{"compound": "cubic titanium carbide", "system": "at 9 GPa", "method": "AM05", "near-Fermi-level density of states (DOS, window half-width ≈ 0.2 eV) [states/eV per atom]": 0.148, "directionally averaged bare plasma frequency [eV]": 3.601, "orientation-averaged ρλ product [10⁻¹⁶ Ω m²]": 23.43}
{"compound": "C2TiV", "space_group": "P-4m2, tetragonal", "method": "DFT-PBE", "near-Fermi-level density of states (DOS, window half-width ≈ 0.2 eV) [states/eV per atom]": 0.486, "average Fermi velocity [10⁵ m/s]": 3.783}
{"compound": "B2 GaRu", "space_group": "Pm-3m, cubic", "system": "at 4.5 GPa", "method": "DFT-PBE", "near-Fermi-level density of states (DOS, window half-width ≈ 0.2 eV) [states/eV per atom]": 0.928, "average Fermi velocity [10⁵ m/s]": 4.656}
{"compound": "B1 hafnium carbide", "system": "+3% uniaxial strain along [001], other dimensions held", "method": "DFT-PBE", "near-Fermi-level density of states (DOS, window half-width ≈ 0.2 eV) [states/eV per atom]": 0.143, "directionally averaged bare plasma frequency [eV]": 3.535, "in-plane Drude plasma frequency [eV]": 3.523, "c-axis Drude plasma frequency [eV]": 3.560, "orientation-averaged ρλ product [10⁻¹⁶ Ω m²]": 27.60, "bulk resistivity × MFP, basal plane [10⁻¹⁶ Ω m²]": 28.02}
{"compound": "WC-type molybdenum monocarbide", "method": "DFT-r2SCAN", "near-Fermi-level density of states (DOS, window half-width ≈ 0.2 eV) [states/eV per atom]": 0.196, "average Fermi velocity [10⁵ m/s]": 5.790, "directionally averaged bare plasma frequency [eV]": 4.165, "in-plane Drude plasma frequency [eV]": 4.340, "c-axis Drude plasma frequency [eV]": 3.792, "orientation-averaged ρλ product [10⁻¹⁶ Ω m²]": 17.28}
{"compound": "AuGeLa", "space_group": "P63mc, hexagonal", "system": "+0.75% biaxial strain in the (0001) plane", "method": "DFT-PBEsol", "remark": "doubtful", "near-Fermi-level density of states (DOS, window half-width ≈ 0.2 eV) [states/eV per atom]": 0.138}
{"compound": "NaCl-type yttrium monosulfide", "system": "+1% uniaxial strain along [110]", "method": "DFT-r2SCAN", "near-Fermi-level density of states (DOS, window half-width ≈ 0.2 eV) [states/eV per atom]": 0.443, "average Fermi velocity [10⁵ m/s]": 8.928, "directionally averaged bare plasma frequency [eV]": 6.860, "orientation-averaged ρλ product [10⁻¹⁶ Ω m²]": 10.04, "strain energy [meV/atom]": 0.461, "uniaxial stress (+ tensile, − compressive) [GPa]": 0.765}
{"compound": "yttrium phosphide", "space_group": "Fm-3m, cubic", "method": "DFT-PBEsol", "near-Fermi-level density of states (DOS, window half-width ≈ 0.2 eV) [states/eV per atom]": 0.114, "Hill-averaged shear modulus GH [GPa]": 61.98, "Young's modulus (Voigt–Reuss–Hill average) [GPa]": 151.8, "stiffness matrix element C11 [GPa]": 220.9, "stiffness matrix element C12 [GPa]": 27.08, "stiffness matrix element C44 [GPa]": 45.59}
{"compound": "antifluorite Mg2Sn", "space_group": "Fm-3m", "system": "at 1 GPa", "method": "LAK", "near-Fermi-level density of states (DOS, window half-width ≈ 0.2 eV) [states/eV per atom]": 0.056}
{"compound": "AlCu2Zr", "space_group": "Fm-3m, cubic", "system": "on the lattice of ZrCu2In", "method": "DFT-r2SCAN", "near-Fermi-level density of states (DOS, window half-width ≈ 0.2 eV) [states/eV per atom]": 0.318, "average Fermi velocity [10⁵ m/s]": 7.291}
{"compound": "fluorite-type AuIn2", "method": "DFT-PBE", "near-Fermi-level density of states (DOS, window half-width ≈ 0.2 eV) [states/eV per atom]": 0.351, "average Fermi velocity [10⁵ m/s]": 11.66}
{"compound": "Ti2CuAl", "space_group": "P4/mmm", "method": "DFT-PBEsol", "near-Fermi-level density of states (DOS, window half-width ≈ 0.2 eV) [states/eV per atom]": 0.903, "Hill-averaged shear modulus GH [GPa]": 64.91, "Young's modulus (Voigt–Reuss–Hill average) [GPa]": 167.1, "stiffness matrix element C11 [GPa]": 184.2, "stiffness matrix element C12 [GPa]": 92.61, "stiffness matrix element C13 [GPa]": 110.9}
{"compound": "CsCl-type AgSc", "method": "DFT-PBEsol", "near-Fermi-level density of states (DOS, window half-width ≈ 0.2 eV) [states/eV per atom]": 0.822, "average Fermi velocity [10⁵ m/s]": 4.494, "directionally averaged bare plasma frequency [eV]": 5.032, "orientation-averaged ρλ product [10⁻¹⁶ Ω m²]": 10.19}
{"compound": "RuSiZr2", "space_group": "P63/mmc, hexagonal", "method": "DFT-r2SCAN", "near-Fermi-level density of states (DOS, window half-width ≈ 0.2 eV) [states/eV per atom]": 0.811, "stiffness matrix element C11 [GPa]": 111.9, "stiffness matrix element C12 [GPa]": 139.9, "stiffness matrix element C13 [GPa]": 121.9, "stiffness matrix element C33 [GPa]": 196.3, "stiffness matrix element C44 [GPa]": 66.06}
{"compound": "C54 TiSi2", "space_group": "Fddd", "system": "-1.5% uniaxial strain along [010]", "method": "DFT (LDA)", "near-Fermi-level density of states (DOS, window half-width ≈ 0.2 eV) [states/eV per atom]": 0.351, "strain energy [meV/atom]": 3.278, "uniaxial stress (+ tensile, − compressive) [GPa]": -5.362}
{"compound": "alpha-gallium", "system": "at 10 GPa", "method": "DFT-PBE", "near-Fermi-level density of states (DOS, window half-width ≈ 0.2 eV) [states/eV per atom]": 0.177, "average Fermi velocity [10⁵ m/s]": 8.483}
{"compound": "CMoV", "space_group": "R3m, rhombohedral", "method": "DFT-r2SCAN", "near-Fermi-level density of states (DOS, window half-width ≈ 0.2 eV) [states/eV per atom]": 0.724, "average Fermi velocity [10⁵ m/s]": 3.688}
{"compound": "Nb3Ti", "space_group": "P4/mmm, tetragonal", "system": "on the lattice of TiW3", "method": "DFT (LDA)", "near-Fermi-level density of states (DOS, window half-width ≈ 0.2 eV) [states/eV per atom]": 1.531, "average Fermi velocity [10⁵ m/s]": 4.315}
{"compound": "Hf2CSn MAX phase", "space_group": "P63/mmc", "method": "DFT-PBEsol", "near-Fermi-level density of states (DOS, window half-width ≈ 0.2 eV) [states/eV per atom]": 0.372}
{"compound": "B11 ZrAg", "space_group": "P4/nmm", "system": "+2.4% uniaxial strain along [110]", "method": "DFT-r2SCAN", "near-Fermi-level density of states (DOS, window half-width ≈ 0.2 eV) [states/eV per atom]": 0.544, "average Fermi velocity [10⁵ m/s]": 4.750, "directionally averaged bare plasma frequency [eV]": 4.362, "orientation-averaged ρλ product [10⁻¹⁶ Ω m²]": 13.88, "strain energy [meV/atom]": 4.871, "uniaxial stress (+ tensile, − compressive) [GPa]": 3.222}
{"compound": "rock salt zirconium carbide", "space_group": "Fm-3m, cubic", "system": "+3.38% shear strain between [110] and [001]", "method": "DFT (LDA)", "near-Fermi-level density of states (DOS, window half-width ≈ 0.2 eV) [states/eV per atom]": 0.151, "average Fermi velocity [10⁵ m/s]": 5.369, "strain energy [meV/atom]": 7.294, "τ [GPa]": 5.579}
{"compound": "cubic scandium nitride", "system": "+0.75% biaxial strain in the (001) plane", "method": "PW91", "near-Fermi-level density of states (DOS, window half-width ≈ 0.2 eV) [states/eV per atom]": 0.021, "strain energy [meV/atom]": 1.572, "average in-plane stress (σxx + σyy)/2 (tensile > 0) [GPa]": 3.133}
{"compound": "Al2NbTi", "space_group": "I4/mmm, tetragonal", "method": "DFT-PBEsol", "near-Fermi-level density of states (DOS, window half-width ≈ 0.2 eV) [states/eV per atom]": 0.666, "average Fermi velocity [10⁵ m/s]": 3.952, "Hill-averaged shear modulus GH [GPa]": 62.94, "Young's modulus (Voigt–Reuss–Hill average) [GPa]": 164.0, "stiffness matrix element C11 [GPa]": 170.0, "stiffness matrix element C12 [GPa]": 139.3}
{"compound": "AsBNb2", "space_group": "P63/mmc, hexagonal", "method": "revPBE", "near-Fermi-level density of states (DOS, window half-width ≈ 0.2 eV) [states/eV per atom]": 0.293}
{"compound": "mercury sulfide", "space_group": "P3121, trigonal", "method": "DFT-PBEsol", "near-Fermi-level density of states (DOS, window half-width ≈ 0.2 eV) [states/eV per atom]": 0.320, "energy difference ΔE with respect to the zincblende phase [meV/atom]": 118.2}
{"compound": "yttrium hexaboride", "space_group": "Pm-3m, cubic", "system": "at 7.5 GPa", "method": "DFT (LDA)", "near-Fermi-level density of states (DOS, window half-width ≈ 0.2 eV) [states/eV per atom]": 0.117}
{"compound": "cubic Laves phase Pd2Sr", "method": "DFT-PBEsol", "near-Fermi-level density of states (DOS, window half-width ≈ 0.2 eV) [states/eV per atom]": 0.487, "Hill-averaged shear modulus GH [GPa]": 38.55, "Young's modulus (Voigt–Reuss–Hill average) [GPa]": 102.2, "stiffness matrix element C11 [GPa]": 136.8, "stiffness matrix element C12 [GPa]": 78.21, "stiffness matrix element C44 [GPa]": 46.35}
{"compound": "zirconium nitride", "space_group": "Fm-3m, cubic", "system": "on the lattice of TiN", "method": "DFT-PBEsol", "near-Fermi-level density of states (DOS, window half-width ≈ 0.2 eV) [states/eV per atom]": 0.255, "average Fermi velocity [10⁵ m/s]": 12.35, "directionally averaged bare plasma frequency [eV]": 10.54, "orientation-averaged ρλ product [10⁻¹⁶ Ω m²]": 5.615}
{"compound": "A15 V3Sb", "space_group": "Pm-3n", "method": "LAK", "remark": "doubtful", "near-Fermi-level density of states (DOS, window half-width ≈ 0.2 eV) [states/eV per atom]": 0.432}
{"compound": "AlC2Zr", "space_group": "R-3m, rhombohedral", "system": "on the lattice of HfZrC2", "method": "DFT-r2SCAN", "near-Fermi-level density of states (DOS, window half-width ≈ 0.2 eV) [states/eV per atom]": 0.551, "average Fermi velocity [10⁵ m/s]": 4.510, "directionally averaged bare plasma frequency [eV]": 5.312, "in-plane Drude plasma frequency [eV]": 5.650, "c-axis Drude plasma frequency [eV]": 4.561, "orientation-averaged ρλ product [10⁻¹⁶ Ω m²]": 9.200}
{"compound": "NiW3", "space_group": "Pm-3m, cubic", "method": "DFT-r2SCAN", "near-Fermi-level density of states (DOS, window half-width ≈ 0.2 eV) [states/eV per atom]": 0.722, "average Fermi velocity [10⁵ m/s]": 5.504, "Hill-averaged shear modulus GH [GPa]": 82.43, "Young's modulus (Voigt–Reuss–Hill average) [GPa]": 225.8, "stiffness matrix element C11 [GPa]": 328.9, "stiffness matrix element C12 [GPa]": 268.6}
{"compound": "A15 GaNb3", "method": "revPBE", "near-Fermi-level density of states (DOS, window half-width ≈ 0.2 eV) [states/eV per atom]": 1.475}